Calculated properties

According to DFT-r2SCAN, trigonal Li$_{4}$CoFeS$_{4}$ (P3m1, #156) has a bulk modulus B$_{0}$ of 44 GPa.
According to DFT-r2SCAN, the (101) surface of FeNi4 (I4/m) has a surface energy σ of 2.59 J/m^2.
According to DFT-r2SCAN, hexagonal La$_{3}$V$_{4}$Fe$_{3}$ (P6$_{3}$/mmc, #194) has a calculated E$_{gap}$ of 0.00 eV.
According to r2SCAN+rVV10, rhombohedral ordered CdSe$_{0.2}$S$_{0.8}$ (R3m, #160) has an E$_{form}$ of -0.77 eV atom⁻¹.